Simulation summary

Crystal, Space group, Case, Theory, Remark, Result
"missing O atom near the interface of amorphous SiO₂ with amorphous InGaZnO₄, atomistic model 2", -, "at a depth of 5.5 Å in amorphous InGaZnO₄ from interface 2, with 3 Ga and 1 In nearest neighbors", HSE06, one site in one model; shallow levels aren't counted; a lower structure may be missing, stable charge across the gap of amorphous InGaZnO4 2 e
regular O atom near the interface of amorphous Al2O3 on ZnO(11-20), -, "2.3 Å into the amorphous Al2O3 from interface 2, total charge +1, reaction: O-H → H on another O, sought towards the channel's middle", HISS, one path at one site in one model; an end point may not be fully relaxed; not checked against measurements, forward barrier 0.46 eV; reverse barrier 0.56 eV; reaction energy (final less initial state) -0.10 eV
H-covered Si(001)-2×1, -, "band of the Ge-H stretch of GeH2 bonded to two Si (the lower in wavenumber of 2 such; one mode per cell) at the reacting site before the step H* + H* → H2(g) (with one atom from each of two neighbouring top atoms that aren't dimerised (SiH-H and GeH-H); each site atom also has an outer H), 2.4 nm² cell", r2SCAN+rVV10, -, mean length of the stretching bonds 1.538 Å; Cartesian force constant between the bond's two atoms (along the bond) 14.9 eV/Å²
clean C54-TiSi₂(001), -, "reaction C3H9Si* + H2O → C3H10OSi + H* at a full inhibitor layer of (dimethylamino)trimethylsilane (bound by SiMe3(NMe2) → SiC3H9* + C2H6N*; 1.3 per nm²), surface cell area 1.57 nm², p = 10 Pa", transition-state theory on r2SCAN+rVV10, this method missed its lab check on layers' densities and losses; a higher saddle may lie on the way; the slab has a lower form, Arrhenius activation energy of the reaction from the adsorbed state (250 °C) 0.40 eV; log10 of the prefactor of the reaction from the adsorbed state in s⁻¹ (250 °C) 11.9; log10 of the rate constant of the reaction from the adsorbed state in s⁻¹ (250 °C) 8.0; log10 of the reaction probability per collision (250 °C) -2.0
"water interstitial (H2O or 2 OH) in a-InGaZnO₄ (low density, 5.24 g cm⁻³)", -, "at a site beside a void where it rests at charge 0 as two hydroxyls, with O bonded to Zn at 2.10 Å, Zn at 2.25 Å, In at 2.26 Å, and O bonded to Ga at 1.93 Å, Zn at 1.95 Å, Fermi level at the conduction band minimum, against water vapour", HSE06 (relaxed in HSE06), "a learned potential made the glass; not checked against measurements, and a related check on crystals missed; without dispersion; one site in one model", formation energy (charge 0) -0.83 eV
gaseous Si(nBu)Cl3⁻, -, "doublet, anion of: butyltrichlorosilane", ωB97X-D3(BJ), -, Si-C distance (center to ligand) 1.890 Å; shortest Si-Cl distance (center to ligand) 2.121 Å; longest Si-Cl distance (center to ligand) 2.286 Å; smallest C-Si-Cl angle 96 degrees; largest C-Si-Cl angle 104 degrees; smallest Cl-Si-Cl angle 99 degrees
polar o-phase (Pca21) Hf₀.₅Zr₀.₅O₂ (001) film with 6 layers of metal ions and vacuum on both sides, -, "polar axis: c, ordering: alternate Hf and Zr planes, cell area: 26 Å², adsorbed per face: 3 H₂O/cell, positive-to-negative face transfer: 1 H⁺/cell", r2SCAN+rVV10, not checked against measurements, mean bond length of O bound to 2 cations (at the polarization's positive face) 2.02 Å; mean Bader charge of O bound to 2 cations (at the polarization's positive face) -1.29 e; mean bond length of OH bound to 2 cations (at the polarization's positive face) 2.18 Å; mean Bader charge of OH bound to 2 cations (at the polarization's positive face) -0.69 e; mean Bader charge of H2O bound to no cations (at the polarization's positive face) 0.00 e
"thermal ALD of Mo3Si on Si-terminated Mo3Si(110) from Mo(PF3)6, then SiH3Cl", -, "doses: 10 Pa for 2 s then 100 Pa for 10 s, with 5 s purges", a mean-field microkinetic model on rev-vdW-DF2 (worse than guessing on published processes), "this model missed its lab check; no growth of Mo3Si; that may be false, as this functional puts deposition too far uphill", net Mo growth per cycle (400 °C) 0.00 atoms/nm²; net Si growth per cycle (400 °C) 0.00 atoms/nm²
"otherwise hydrogen-covered Si₀.₅Ge₀.₅(001)-(2×1) surface, epitaxially strained to the Si lattice parameter (−2.0%)", -, "reaction Si2H6(g) → SiH3* + SiH3* (dissociative adsorption) at the two atoms of one dimer (bare Ge and bare Ge), 2.36 nm² slab cell", r2SCAN+rVV10, not checked against measurements; one random arrangement of the alloy, adsorption energy before reaction (negative if bound) -0.44 eV; reaction energy (from the separated reactants to the product) -2.14 eV
aqueous [Ir(OH)4(H2O)2], -, "octahedral, doublet", ωB97M-V/SMD//B3LYP-D4 with no outer waters, -, HOMO energy -9.071 eV; LUMO energy (may be a diffuse state) -0.958 eV; continuum solvation energy -165.7 kJ/mol; dipole moment 6.54 D
"Ca-Ta co-doped h-BN-like AlN (33.3% Ca, 16.7% Ta of cation sites), constrained to be planar", -, "fully relaxed, single Al₂₄Ca₁₆Ta₈N₄₈ SQS", r2SCAN+rVV10, -, volume per cation site 25.08 Å³; c/a ratio 1.203
elementary step cyclo[CH(O)CHCHCHCH]* → cyclo[CCHCH(O)CHCH]* + H* on the W(110) surface, -, -, rev-vdW-DF2, this method missed its lab check, activation barrier from the adsorbed reactant 0.78 eV
bare TiN (100) substrate, -, "surface Ti atom (bonded to 5 N, and to C of the adsorbate; 0.1 Å above the adsorbate-free surface's top heavy atom) beside intact adsorbed Mo(CO)6, 0.86 nm⁻² coverage", PBEsol ΔSCF on r2SCAN+rVV10 geometries, "its lab check passed, but had no case like this; its calibration, in a metal, may not carry over", "core-level Ti 2p3/2 binding energy (from the Fermi level, calibrated to one measured line) 454.68 eV"
nickel monosilicide, Pnma, substitutional O (O_Ni) in the off-centre configuration, RPBE + defect scattering theory, not checked against measurements, residual resistivity in the dilute limit (averaged over directions) 21.8 μΩ cm per at.%
polar o-HfO₂ co-doped with cation-site Sc (12.5%) and anion-site F (6.25%), -, "σ = 0, one Hf₂₈Sc₄O₆₀F₄ SQS supercell, coherent polarization reversal with polar/spacer layer exchange", r2SCAN+rVV10, another path to the same state is lower, volume per cation site (at the transition state) 35.12 Å³; theoretical band gap (at the transition state) 5.4 eV
diplatinum silicide, I4/mmm, chlorine substitutional on silicon, PBEsol, not checked against measurements, "formation energy relative to that of Cl's most stable site (extreme Pt-rich limit, where a native defect costs no energy) 0.00 eV; formation energy relative to that of Cl's most stable site (extreme Si-rich limit, where a native defect costs no energy) 3.58 eV; formation energy relative to that of Cl's most stable site (chemical potentials midway between their two extremes) 1.27 eV"
fcc Ir(110) with 0.5 ML of Ir adatoms on random lattice sites, -, "mean value from 2 model surfaces, 125 Å² per periodic surface cell", r2SCAN, not checked against measurements, fraction of reflected electrons that keep their in-plane wavevector 0.36; fraction of electrons reflected into another band 0.44
bilayer of H-WSTe (Te-W-S from the bottom) on WSe2 midway between AbA BcB and AbA CaC stacking, -, "site order bottom to top, uppercase = anion, coherently strained layers", HSE06-D3(BJ) on r2SCAN+rVV10 geometries, not checked against measurements, electrostatic potential step (vacuum above minus below) -1448.0 mV
"amorphous multicomponent oxide with In, Ga and Zn cations in a mole ratio of 3:1:1", -, "O atom (of a hydroxyl; neighbours Ga at 1.94 Å (which has 4 O), Zn at 2.06 Å (4 O); H at 0.972 Å; 0.97 Å from the defect) at interstitial H (charge +1; as a hydroxyl; nearest metals Ga at 2.4 Å, Zn at 2.7 Å, Zn at 2.8 Å, Zn at 2.9 Å and Ga at 3.0 Å), 1 eV smearing, energy calibration from the experimental ZnO peak position", r2SCAN with a full core hole, such values missed their lab check; a learned potential made the glass, onset of the O K-edge absorption (where the cross-section reaches 0.25 Mb) 533.86 eV; centroid of the O K-edge absorption (over 528 to 548 eV) 539.23 eV; peak energy of the O K-edge absorption (1st of 3 peaks) 535.4 eV; peak energy of the O K-edge absorption (2nd of 3 peaks) 537.3 eV; peak energy of the O K-edge absorption (3rd of 3 peaks) 542.4 eV
β-Si₃N₄(0001) with 6.0 × 10¹⁴ NH₂/cm² and 6.0 × 10¹⁴ NH/cm², -, "etch step (*N)2(*NH)GeF + HF(g) + H2O(g) → (*N)2GeF2···*NH2 + H2O(g) (HF adding across the Ge-N back bond (to *NH), with H2O as the proton's relay; Ge in place of the reacting Si atom), periodic slab with a lateral area of 1.50 nm²", r2SCAN+rVV10, -, "highest occupied level of the slab (before the step, relative to vacuum) -4.49 eV; lowest unoccupied level of the slab (before the step, relative to vacuum) -0.59 eV; change in the cell's outward dipole (at the transition state, from the surface before the step) -0.67 e Å"
clean Cu(111) surface, -, "C atom (in C8H8O2Ru; bonded to 2 H and 2 C; one of 2 alike) of reacted tricarbonyl(1,3-cyclohexadiene)ruthenium (split into C8H8O2Ru (on Cu) and CO (on Cu)), 1.14 nm⁻² coverage", PBEsol ΔSCF on r2SCAN+rVV10 geometries, "its lab check passed, but had no case like this; other products may be lower; the hole is probably overscreened in this small cell; a charge-transfer final state, so the main line may lie higher", "core-level C 1s binding energy (from the Fermi level, calibrated to one measured line) 284.91 eV"
"hydroxylated monoclinic ZrO2(-111), with 4.5 bridging OH per nm²", -, "bis(ethylcyclopentadienyl)ruthenium adsorbed, 1.33 nm² cell, gas at 10 Pa", transition-state theory on optB88-vdW//r2SCAN+rVV10, not checked against measurements, "log10 of the equilibrium fractional coverage by the intact molecule, ignoring reactions (250 °C) -3.7"
gas-phase dissociative ionization e⁻ + MoF5(NHtBu) → MoF5⁺ + NHtBu + 2 e⁻, -, -, r2SCAN-D4//ωB97X-D3(BJ), not checked against measurements, thermochemical threshold energy at 0 K 12.06 eV
hydroxylated (1̄11) face of monoclinic-phase HfO₂ bearing 2.3 terminal and 2.3 bridging OH groups per square nanometer, -, "Cl atom (bonded to Hf of the surface; accepting an H bond from O) of reacted SiMe3Cl (split into C3H9Si (on O) and Cl (on Hf)), 0.76 nm⁻² coverage", PBEsol ΔSCF on r2SCAN+rVV10 geometries, "its lab check passed, but had no case like this; other products may be lower", "core-level Cl 2p3/2 binding energy (from the vacuum level of the adsorbate-free surface, calibrated to one measured line) 203.25 eV"